* Pt6CuSb in P4/mmm, P4/mmm order with 67% unlike pairs: HSE (remark: doubtful: it includes the strain energy of another functional's geometry) energy relative to the Fm-3m order 3.276 meV/atom
* AlCu₂Ti in P4/mmm, P4/mmm configuration, 33% heteroatomic pairs: RPA@PBEsol (remark: doubtful: it includes the strain energy of another functional's geometry) energy relative to the Fm-3m order 114.0 meV/atom
* YKCs₂Br₆ in P4/mmm, P4/mmm configuration, 33% heteroatomic pairs: SevenNet-0+D3(BJ) (machine-learned potential) energy relative to the Fm-3m order 103.9 meV/atom
* Ba2InBiO6 in P4/mmm, P4/mmm order with 67% unlike pairs: HSE (remark: doubtful: it includes the strain energy of another functional's geometry) energy relative to the Fm-3m order 16.18 meV/atom
* BiPd₂Y in Pm-3m: WC (remark: doubtful: it includes the strain energy of another functional's geometry) energy relative to the Fm-3m order 106.8 meV/atom
* Sr2AlNbO6 in P4/mmm, P4/mmm order with 67% unlike pairs: vdW-DF2 (remark: doubtful: it includes the strain energy of another functional's geometry) energy relative to the Fm-3m order 39.30 meV/atom
* AlTaK₂O₆ in P4/mmm, P4/mmm configuration, 67% heteroatomic pairs: TM (remark: doubtful: it includes the strain energy of another functional's geometry) energy relative to the Fm-3m order 18.77 meV/atom
* LiBa2PtO6 in P4/mmm, P4/mmm order with 33% unlike pairs: PET-OMAD-S (machine-learned potential) energy relative to the Fm-3m order 276.8 meV/atom
* HgPbCs₂Cl₆ in P4/mmm, P4/mmm configuration, 67% heteroatomic pairs: PET-OMat-S (machine-learned potential) energy relative to the Fm-3m order 3.108 meV/atom
* SnMgF₆ in P4/mmm, P4/mmm configuration, 33% heteroatomic pairs: PET-MAD-S 1.6 (machine-learned potential) energy relative to the Fm-3m order 273.6 meV/atom
* WMgBa₂O₆ in P4/mmm, P4/mmm configuration, 33% heteroatomic pairs: r²SCAN energy relative to the Fm-3m order 208.3 meV/atom
* K2ZrPoO6 in P4/mmm, P4/mmm order with 33% unlike pairs: LDA (remark: doubtful: it includes the strain energy of another functional's geometry) energy relative to the Fm-3m order 61.37 meV/atom
* RhMoTi₂ in P4/mmm, P4/mmm configuration, 33% heteroatomic pairs: MACE-MPA-0 (machine-learned potential) energy relative to the Fm-3m order -7.649 meV/atom
* GaAlSr₆O₂ in P4/mmm, P4/mmm configuration, 67% heteroatomic pairs: LDA (remark: doubtful: it includes the strain energy of another functional's geometry) energy relative to the Fm-3m order -0.300 meV/atom
* MgNi2Ga in Pm-3m: LDA (remark: doubtful: it includes the strain energy of another functional's geometry) energy relative to the Fm-3m order -3.842 meV/atom
* BiAgSr₂ in Pm-3m: WC (remark: doubtful: it includes the strain energy of another functional's geometry) energy relative to the Fm-3m order 78.50 meV/atom
* ordered Pt₃Al₀.₅In₀.₅ in P4/mmm, P4/mmm configuration, 33% heteroatomic pairs: AM05 (remark: doubtful: it includes the strain energy of another functional's geometry) energy relative to the Fm-3m order -22.38 meV/atom
* ZrBa₂GeO₆ in P4/mmm, P4/mmm configuration, 33% heteroatomic pairs: N12 energy relative to the Fm-3m order 48.89 meV/atom
* TaAlPb₂O₆ in P4/mmm, P4/mmm configuration, 33% heteroatomic pairs: r²SCAN energy relative to the Fm-3m order 10.27 meV/atom
* InLuCs₂I₆ in P4/mmm, P4/mmm configuration, 67% heteroatomic pairs: r²SCANh (remark: doubtful: it includes the strain energy of another functional's geometry) energy relative to the Fm-3m order 81.83 meV/atom
* TiCo2Ge in Pm-3m: SOGGA (remark: doubtful: it includes the strain energy of another functional's geometry) energy relative to the Fm-3m order 169.7 meV/atom
* Co2FeSi in P42/mmc: r²SCAN (remark: doubtful: it includes the strain energy of another functional's geometry) energy relative to the Fm-3m order 84.67 meV/atom
* NbHfPb₂O₆ in P4/mmm, P4/mmm configuration, 33% heteroatomic pairs: CHGNet 0.3.0 (machine-learned potential) energy relative to the Fm-3m order 2.396 meV/atom
* RhCoAl2 in P4/mmm, P4/mmm order with 33% unlike pairs: PET-OMat-S (machine-learned potential) energy relative to the Fm-3m order -13.83 meV/atom
* AlZnIr₂ in P4/mmm: rVV10 (remark: doubtful: it includes the strain energy of another functional's geometry) energy relative to the Fm-3m order 14.81 meV/atom
* TiTa2Mo in Pm-3m: LAK (remark: doubtful: it includes the strain energy of another functional's geometry) energy relative to the Fm-3m order -7.301 meV/atom
* MoMgBa₂O₆ in P4/mmm, P4/mmm configuration, 33% heteroatomic pairs: GGA-PBEsol energy relative to the Fm-3m order 169.1 meV/atom
* GaCo₂Hf in P4/mmm: RPA@PBEsol (remark: doubtful: it includes the strain energy of another functional's geometry) energy relative to the Fm-3m order 102.6 meV/atom
* IrNbPb₂O₆ in P4/mmm, P4/mmm configuration, 33% heteroatomic pairs: LDA (remark: doubtful: it includes the strain energy of another functional's geometry) energy relative to the Fm-3m order 62.83 meV/atom
* Zn₂CuRu in Pm-3m: rMS-RPBEl (remark: doubtful: it includes the strain energy of another functional's geometry) energy relative to the Fm-3m order 16.66 meV/atom
* Co₆NiTi in P4/mmm, P4/mmm configuration, 67% heteroatomic pairs: WC (remark: doubtful: it includes the strain energy of another functional's geometry) energy relative to the Fm-3m order -14.47 meV/atom
* FeMnTi₂ in Pm-3m: HISS (remark: doubtful: it includes the strain energy of another functional's geometry) energy relative to the Fm-3m order -79.43 meV/atom